1. otherwise clean AlN(10-10), reaction Ga(C2H5)3(g) + NH2* → NH(Ga(C2H5)2)* + C2H6(g) (exchange with a surface group; the two bonds swap partners) at a surface Al atom, a neighbouring N bears H, 1.23 nm² cell: rev-vdW-DF2//r2SCAN+rVV10 (remark: not checked against measurements; crowded by its periodic images) activation barrier (from the adsorbed state) 1.75 eV, transition-state energy (relative to the separated reactants) -0.17 eV, reverse barrier (from the adsorbed products) 1.54 eV
2. amorphous multicomponent oxide with In, Ga and Zn cations in a mole ratio of 4:1:1, O atom (bonded to 3 In and 1 Zn; 2.51 Å from the defect) at an O vacancy with one H 2.9 Å away (charge -1; as H on metal; the missing O was bonded to 3 In and 1 Zn; the metals nearest to the vacant site are In at 1.9 Å, In at 2.1 Å, Zn at 2.2 Å, In at 2.2 Å and In at 3.6 Å): DFT (r2SCAN) (remark: such values missed their lab check; a learned potential made the glass; it may ionize in a larger cell; metals trap two of the electrons, and in HSE06 such forms are almost never as stable as charge +1) quadrupole coupling C_Q of ¹⁷O 4.73 MHz, field-gradient asymmetry η 0.57
3. gaseous La(NH2)(NEtMe)2⁻, doublet, anion of: amidobis(ethylmethylamido)lanthanum: ωB97X-D3(BJ) zero-point energy 6.546 eV
4. Si–O bond-breaking reaction of Si(OH)3-OGa(OH)2(H2O) (a molecular model of gallium silicate) with HF and H3O⁺ acting together in water, 3 more waters included explicitly, 1 mol dm⁻³ etchant with its components already associated, proceeds associatively: PBE0-D3(BJ)/SMD//B3LYP-D4 (remark: this method missed its lab check; the change with temperature is unreliable; the metal has fewer neighbors than in many solids, so may react far more easily than its film; the metal may hold too few waters; forms with a further bridge, which can be much lower, were left out) log10 of the Eyring rate per bond in s⁻¹ (80 °C, 1 mol/L of preassociated etchant) 5.1
5. monoclinic HfO2 in P21/c, Ti on Hf's site next to interstitial N, charge +2, C1 symmetry, local vibrational mode: the highest of 2: HSE06 at r2SCAN's lattice (remark: its lab check passed, but had no case like this) harmonic wavenumber 1174 cm-1
6. the aqueous cleavage of the Si-O bond of SiF3-OSiH3 (a cluster model of SiO2) by water, 2 further explicit waters, in pure water, associative path: ωB97M-V/SMD//B3LYP-D4 (remark: this method missed its lab check; no saddle was found, so a constrained structure stands in for it) electronic energy of the first transition state relative to the separated reactants (Si-O forms) -21.6 kJ/mol
7. splitting of SiCl2N(CH3)2* into N(CH3)2* + SiCl2* on the mixed cobalt/silicon-terminated CoSi2(110) surface: optB88-vdW//rev-vdW-DF2 (remark: not checked against measurements) reaction energy (each species adsorbed separately) 0.01 eV
8. amorphous GaZnO_x (Ga/Zn = 1/1), Zn atom (bonded to 4 O; 2.82 Å from the defect) at an O vacancy holding two H (charge 0; as two H on metals; the missing O was bonded to 1 Ga and 2 Zn; nearest metals Ga at 1.8 Å, Zn at 2.0 Å, Zn at 2.1 Å, Zn at 2.8 Å and Zn at 3.7 Å): DFT (r2SCAN) (remark: not checked against measurements; a learned potential made the glass; with the core hole its sign may differ) initial-state Zn 1s binding-energy shift (relative to its element's mean in the defect-free film) 0.38 eV, initial-state Zn 1s binding-energy shift (relative to the same atom without the defect) 0.28 eV
9. ferroelectric orthorhombic (Pca2_1) Hf0.5Zr0.5O2(001) sandwiched between VN(110) electrodes under short-circuit conditions, 8 cation planes thick, ordered alloy, rock-salt VN strained to fit the film, single domain, polarization counted from cubic fluorite: r2SCAN+rVV10 (remark: not checked against measurements; the electrode is strained by up to 6.4%; an electrode reconstructed; an interface reacted) out-of-plane electric field in the film (negative if it opposes the polarization) -0.8 MV/cm
10. abstraction Al(CH3CH(CH3)O)(CH3)2 + Cl → Al(CH3CH(CH2)O)(CH3)2 + HCl in the gas phase: ωB97X-D3(BJ) Hirshfeld charge on the Al in the first product 0.60 e, Cl-H distance (new bond in the second product) 1.28 Å, Cl-H Mayer bond order (new bond in the second product) 0.99, Hirshfeld charge on the Cl in the second product -0.13 e
11. second intermediate in the aqueous oxidation of the Si-H bond of SiF3-H by H2O2 with NH3, 3 further explicit waters, etchant at 1 mol/L, its parts already together, multistep oxidation; at this point: adduct: B3LYP-D4/C-PCM Si-H distance (bond to the leaving group) 1.490 Å
12. amorphous multicomponent oxide with In, Ga and Zn cations in a mole ratio of 3:2:1, 12 Zn atoms, melt-quench model no. 7, without defects: HSE06 on r2SCAN geometries (remark: such values missed their lab check; a learned potential made the glass) mean size of the quadrupole coupling C_Q of ⁶⁷Zn (over all) 21.6 MHz, mean size of the quadrupole coupling C_Q of ⁶⁷Zn (over the 10 bonded to 4 O) 21.9 MHz
13. copper dialuminide in I4/mcm, Co diffusing by the vacancy mechanism, initial configuration Co on Al site plus V(Al), ground-state pair has Co shifted to the Cu site: PBEsol on r2SCAN geometries (remark: not checked against measurements; the host rearranges differently round the pair and the lone vacancy) solute-vacancy binding energy (positive if they attract) 0.55 eV
14. bixbyite indium(III) oxide in Ia-3, In-site Mg paired with O-site N (MgIn–NO), charge +1, spin 1/2, on the In site with 6 O at a mean 2.19 Å, about C1 symmetry, nucleus: O with 1 Mg at 2.03 Å and 3 In at 2.13 to 2.23 Å, 3.16 Å from the atom with the most spin: hybrid DFT (HSE06) principal ¹⁷O hyperfine value (smallest in size) -2.92 MHz, principal ¹⁷O hyperfine value (middle in size) -2.98 MHz, principal ¹⁷O hyperfine value (largest in size) -13.1 MHz, core-polarization part of the isotropic ¹⁷O hyperfine coupling 2.64 MHz
15. molybdenum in Im-3m, ordered alloy with Si substituting for 1 of 16 Mo atoms, charge-neutral Mo15Si cell with Pm-3m symmetry, uniaxial tensile loading along [100], all other stress components relaxed to zero: DFT (r2SCAN) strain energy (at 15% tensile strain) 248.1 meV/atom
16. pristine Au(111), band of the Au-Si stretch of Si bonded to Au and three C (mixed with the skeletal bend at Si bonded to Au and three C; one mode per cell) at the reacting site after the step SiMe3(NMe2) → SiMe3* + NMe2*, cell area 1.2 nm²: r2SCAN+rVV10 (remark: such values missed their lab check in r2SCAN+rVV10; the real surface's full reconstruction is left out; the product may have lower forms) harmonic wavenumber 305 cm-1, harmonic wavenumber with D in place of H 278 cm-1
17. initially bare Si(111), with adatoms and rest atoms (2×2), after adsorbing 5.9 HF per nm², 1.53 nm² cell: r2SCAN+rVV10 (remark: a rebuilt layer, which a real surface needn't reach) mean Bader charge (added F bonded to 1 Si) -0.87 e, mean F-Si bond length (added F bonded to 1 Si) 1.581 Å
18. solution-phase oxidation by HO2⁻ of the Si–Ge linkage in SiH2(GeH3)–GeH3 (a cluster mimicking SiGe, with water as solvent), 1 extra explicit H2O, etchant concentration 1 mol/L, multi-step oxidative route: r2SCAN-D4/SMD//B3LYP-D4 (remark: this method missed its lab check; the change with temperature is unreliable; with so few waters the barrier may be far off; ωB97M-V's barriers for Ge and SiGe are far above those from measured etch rates) log10 of the Eyring rate per bond in s⁻¹ (80 °C, 1 mol/L of etchant) 7.0
19. RuCl2(CO) on Al/Ru-terminated RuAl(110): r2SCAN+rVV10//rev-vdW-DF2 (remark: the same calculation in rev-vdW-DF2 missed its lab check; the slab's lower magnetic state isn't used) formation energy (against Ru(s), CH4(g), H2O(g), HCl(g) and H2(g)) -0.76 eV
20. trimolybdenum silicide in Pm-3n, Br in an interstitial position (Br_i), bromine in its most stable position, adjacent to 1 Si and 3 Mo, off-site displacement of host Si, uptake from HBr with H2 evolution: RPBE on rescaled r2SCAN geometries (remark: not checked against measurements; the small cell strains the interstitial, raising its energy) solution energy (without zero-point energy) 10.25 eV, solution energy (with zero-point energy from r2SCAN) 10.27 eV
21. Si2N2O in Cmc21, Ti on Si's site, net spin 1 μB at charge -1 and 2 μB at charge -2: DFT (r2SCAN) (remark: one charge is never the lowest (negative U); the spin is unsure; one charge would lose its carrier to a band; such energies were too low in their lab check) vertical photoionization energy (electron release from charge -2) 0.63 eV, vertical emission energy if radiative (hole capture at charge -2) 5.00 eV
22. Ta(CH3O)4(NH) adsorbed on the N termination of epsilon-TaN(10-11): optB88-vdW//rev-vdW-DF2 (remark: the same calculation in rev-vdW-DF2 missed its lab check) formation energy (against Ta(s), CH4(g), H2O(g), NH3(g) and H2(g)) -4.10 eV
23. Hf0.5Zr0.5O2 (polar orthorhombic, No. 29) doped with Ca and Ta on 3.12% and 6.25% of the cation sites respectively, stress-free, one SQS (Zr15Hf14Ta2CaO64), homogeneous switching, polar layers become spacers and spacers become polar: HSE06 on r2SCAN+rVV10 geometries (remark: not checked against measurements; may be too low, as this method's own top may lie elsewhere; another path to the same state is lower) switching barrier 45.3 meV per formula unit
24. single Ru adatom on monolayer h-BN under 1.5% of biaxial tension: DFT-PBEsol (remark: the same calculation in r2SCAN+rVV10 missed its lab check on barriers) hopping diffusion barrier in the easiest direction 0.550 eV
25. an O vacancy with added NH near the interface of amorphous Al2O3 on amorphous InGaZnO4, 6.4 Å into the amorphous InGaZnO4 from interface 1: hybrid DFT (HSE06) (remark: one site in one model; shallow levels aren't counted; the passivant doesn't stay bonded at the defect; the defect moves or rebonds away from this site; includes a wider rearrangement of the stack; a more oxidized form may be more stable; its depth differs with its charge) stable charge with the Fermi level at the VBM of amorphous InGaZnO4 6 e
26. Te-doped SnO2 (P42/mnm, 4.17% of Sn sites substituted, 1.1×10²¹ cm⁻³), neutral dopants in a periodic supercell, undoped r2SCAN lattice parameters, without SOC: TASK on r2SCAN geometries (remark: not checked against measurements; one dopant per cell can't show mixed charge states) number of free carriers per dopant in the host's bands 0.00
27. gallium arsenide, Ga-site Zn paired with an As vacancy (ZnGa–VAs), net magnetization 1 μB (q = -1), 0 μB (q = -2): DD-r2SCAN (remark: one charge is never the lowest (negative U); one vibration describes it poorly; such barriers missed their lab check, and real ones can be far lower) classical capture barrier from the configuration-coordinate curves (electron capture at charge -1) 0.06 eV, Marcus capture barrier (electron capture at charge -1) 0.02 eV, Marcus capture barrier (hole capture at charge -2) 0.21 eV
28. bare Rh(111), C atom (bonded to 3 H and C) of intact adsorbed Pt(MeCp)Me3, coverage 1.01 per nm²: r2SCAN on r2SCAN+rVV10 geometries (remark: partly dissociated, with a bond stretched by over 18%) Bader charge of C (ground state) -0.01 e, Bader charge of C (with the core hole, counting its charge) -1.14 e, adsorbate's gain of Bader electrons with the core hole (which overstates the charge transfer) 0.67
29. the reaction SiH2Cl2* → SiHCl2* + H* on Si-terminated NiSi2(111) precovered with 15.6 Ni per nm², 1.15 nm² cell: RPBE//rev-vdW-DF2 (remark: not checked against measurements; an adsorbed state may be short-lived; it may split as it lands) reaction energy (each species adsorbed separately) 0.19 eV
30. wurtzite CdS (P63mc) with Cl on 6.25% of the S sites (1.2×10²¹ cm⁻³), periodic array of neutral dopants, at the undoped r2SCAN+rVV10 lattice, no spin-orbit coupling: HSE06 on r2SCAN geometries (remark: not checked against measurements) shift of the valence band edge on doping (aligned at the host's cores) -0.054 eV, spectral weight kept by the valence band edge 86 %, share of the valence band edge on Cl 0.3 %, shift of the conduction band edge on doping (aligned at the host's cores) -0.257 eV, spectral weight kept by the conduction band edge 98 %, share of the conduction band edge on Cl 2.4 %
31. near-interface O interstitial in the o-Hf0.5Zr0.5O2(100)/a-SiO2 stack, 0.1 Å into the orthorhombic Hf0.5Zr0.5O2 from interface 1, bonded to 2 Hf + 1 Zr at charge +1, bonded to 1 Hf + 1 Si + 1 Zr at charge -2: hybrid DFT (HSE06) (remark: one site in one model; the defect moves or rebonds away from this site; this method missed its lab check; includes rebonding) mass-weighted displacement ΔQ between the charge states (0/-2) 13.5 amu^½ Å
32. amorphous SiO2 between Pt(111) electrodes, Si atom (bonded to 2 O at 1.62 to 1.63 Å and 2 Pt at 2.29 to 2.33 Å; 2.1 Å into the amorphous SiO2 from the electrode's outer plane) in a stack: r2SCAN ΔSCF (remark: atoms' shifts narrowly missed their lab check; one small model of the interface; the stack has a lower, rebuilt form; the shift's zero is unsure by a few tenths of an eV; the frozen core made Si's shifts 12% too large in test molecules) core-level Si 2p binding-energy shift (relative to the mean line 3 to 5.5 Å from the metal in the amorphous SiO2) -1.70 eV